Calculated properties

[r2SCAN+rVV10] orthorhombic K2Ag2GeSe4 in Fddd: density = 4.63 g/cm³, energy above competing phases = -12 meV/atom, cohesive energy = 3.28 eV/atom; vs experimental value: K2Ag2GeSe4 (orthorhombic): density 4.56 g/cm³ (X-ray density)
[DFT-r2SCAN] monoclinic Ca2PtRhO6 in C2/m: density = 7.00 g/cm³, energy above competing phases = 0 meV/atom, cohesive energy = 5.09 eV/atom
[DFT-r2SCAN] zeta-phase Ta4C3: density = 14.68 g/cm³, energy above competing phases = -2 meV/atom, cohesive energy = 8.52 eV/atom, states at Fermi level = 0.20 per eV per atom
[r2SCAN+rVV10] cubic GeSb4S8 in F-43m: density = 4.01 g/cm³, energy above competing phases = 52 meV/atom, cohesive energy = 3.35 eV/atom
[HSEsol] Mg8Sn8Sb15P in C2: density = 4.71 g/cm³, energy above competing phases = 38 meV/atom
[r2SCAN+rVV10] monoclinic CdGa2Se2S2 in C2: density = 4.70 g/cm³, energy above competing phases = 3 meV/atom, cohesive energy = 3.49 eV/atom
[r2SCAN+rVV10] orthorhombic NaAuTe in Cmcm, no spin: density = 6.84 g/cm³, cohesive energy = 3.03 eV/atom
[r2SCAN+rVV10] tetragonal Be2PbSiP4 in I-4: density = 4.22 g/cm³, energy above competing phases = 130 meV/atom, cohesive energy = 3.99 eV/atom
[r2SCAN+rVV10] chalcopyrite copper gallium telluride: density = 5.98 g/cm³, energy above competing phases = -34 meV/atom, cohesive energy = 3.35 eV/atom; vs experimental value: density 5.99 g/cm³ (chalcopyrite), cohesive energy 3.239 eV per atom (heat of atomization)
[DFT-r2SCAN] orthorhombic LaZn2 in Imma: density = 6.80 g/cm³, energy above competing phases = -48 meV/atom, cohesive energy = 2.69 eV/atom, states at Fermi level = 0.83 per eV per atom
[r2SCAN+rVV10] monoclinic Sc4C5 in P2/m: density = 3.48 g/cm³, cohesive energy = 6.72 eV/atom, states at Fermi level = 0.224 per eV per atom
[r2SCAN+rVV10] orthorhombic iron disilicide in Cmce: density = 5.10 g/cm³, energy above competing phases = -104 meV/atom, cohesive energy = 5.16 eV/atom; vs experimental value: density 4.93 g/cm³ (298 K, pycnometric)
[DFT-r2SCAN] tetragonal KCaFe4P4 in P4/mmm: density = 4.13 g/cm³, energy above competing phases = 9 meV/atom, cohesive energy = 4.13 eV/atom, states at Fermi level = 0.42 per eV per atom
[DFT-r2SCAN] tetragonal CaCu2O4 in I41/a: density = 5.02 g/cm³, energy above competing phases = -73 meV/atom, cohesive energy = 4.51 eV/atom
[r2SCAN+rVV10] rhombohedral InSb2Te4 in R-3m: density = 6.46 g/cm³, energy above competing phases = 38 meV/atom, cohesive energy = 2.77 eV/atom, states at Fermi level = 0.45 per eV per atom
[DFT-r2SCAN] CaNi5Zn7 in Imm2: density = 7.48 g/cm³, energy above competing phases = 31 meV/atom, cohesive energy = 2.99 eV/atom, states at Fermi level = 0.38 per eV per atom
[DFT-r2SCAN] V4O7 in P-1: density = 4.76 g/cm³, energy above competing phases = -4 meV/atom, cohesive energy = 6.18 eV/atom, states at Fermi level = 0.33 per eV per atom; vs experimental value: cohesive energy 6.0567 eV per atom (triclinic, 0 K)
[DFT-r2SCAN] tetragonal HfZnAl2 in P4/mmm: density = 7.56 g/cm³, energy above competing phases = -11 meV/atom, cohesive energy = 4.18 eV/atom, states at Fermi level = 0.24 per eV per atom
[DFT-r2SCAN] Sc17RuMo3O36 in P1: density = 4.45 g/cm³, energy above competing phases = 36 meV/atom, cohesive energy = 6.75 eV/atom
[DFT-r2SCAN] trigonal Zr2TaC2 in P3m1: density = 8.80 g/cm³, energy above competing phases = 114 meV/atom, cohesive energy = 7.66 eV/atom, states at Fermi level = 0.44 per eV per atom
[DFT-r2SCAN] hexagonal Fe3SnGe2 in P6/mmm: density = 7.62 g/cm³, energy above competing phases = 95 meV/atom, cohesive energy = 4.12 eV/atom, states at Fermi level = 0.37 per eV per atom
[DFT-r2SCAN] rhombohedral Ca2Zr7O16 in R-3: density = 5.21 g/cm³, energy above competing phases = -4 meV/atom, cohesive energy = 7.26 eV/atom
[DFT-r2SCAN] rhombohedral Pt3Cu4 in R-3: density = 15.18 g/cm³, energy above competing phases = 40 meV/atom, cohesive energy = 4.79 eV/atom, states at Fermi level = 0.58 per eV per atom
[r2SCAN+rVV10] tetragonal NaGaTe2 in I4/mcm: density = 5.10 g/cm³, energy above competing phases = -3 meV/atom, cohesive energy = 3.00 eV/atom
[DFT-r2SCAN] Zr2Zn3Ga in Fmmm: density = 7.28 g/cm³, energy above competing phases = -1 meV/atom, cohesive energy = 3.57 eV/atom, states at Fermi level = 0.42 per eV per atom
[DFT-r2SCAN] tetragonal ZnBeTe2 in I-42d: density = 5.38 g/cm³, energy above competing phases = 7 meV/atom, cohesive energy = 2.96 eV/atom
[DFT-r2SCAN] orthorhombic Cs5Au6 in Cmmm: density = 7.31 g/cm³, energy above competing phases = 16 meV/atom, cohesive energy = 2.52 eV/atom, states at Fermi level = 0.14 per eV per atom
[DFT-r2SCAN] tetragonal V5GeSi2 in I4/mcm: density = 6.01 g/cm³, energy above competing phases = 33 meV/atom, cohesive energy = 5.10 eV/atom, states at Fermi level = 0.54 per eV per atom
[DFT-r2SCAN] Th2ScGa2 in P4/mbm: density = 8.48 g/cm³, energy above competing phases = 0 meV/atom, cohesive energy = 4.87 eV/atom, states at Fermi level = 0.90 per eV per atom
[DFT-HSE06] triclinic Cu8Ti15SbO40 in P1: density = 4.83 g/cm³, energy above competing phases = 67 meV/atom
[DFT-r2SCAN] monoclinic Pb2(PO4)I in P21/c: density = 6.52 g/cm³, energy above competing phases = -16 meV/atom, cohesive energy = 4.55 eV/atom
[DFT-PBEsol] Ba6Ca7 in C2/m: density = 2.92 g/cm³, energy above competing phases = 32 meV/atom, states at Fermi level = 1.41 per eV per atom